Calculated properties

## an O dangling bond (backed by two Al) near the interface of amorphous Al2O3 on monolayer MoS2, 2.1 Å into the amorphous Al2O3 from interface 2
HSE06+D3(BJ) results
remark: one site in one model; this method missed its lab check
energy separation from the monolayer MoS2 VBM up to the (0/-1) transition level: 0.22 eV

## free-standing (001) slab of polar orthorhombic (Pca21) HfO2 with 6 cation layers, polar axis c, 1×2 cell, with 2 × (OH⁻ added on the positive face and H⁺ added on the negative face), doped with 1 N for O and 1 F for O per 52 Å² cell, dopants in the outermost cation layer at the polarization's positive face
one-shot HSE06 on r2SCAN+rVV10 orbitals and geometries results
remark: not checked against measurements; includes a lasting rearrangement of the host; sensitive to the arrangement of H; the k-mesh can miss a band edge
ionization potential of the positively poled surface: 7.41 eV
ionization energy (IE) at the face with negative polarization charge: 6.57 eV
electron affinity χ of the positively poled surface: 2.21 eV
P− surface electron affinity: 1.38 eV
calculated band-gap energy (counting any surface states): 5.20 eV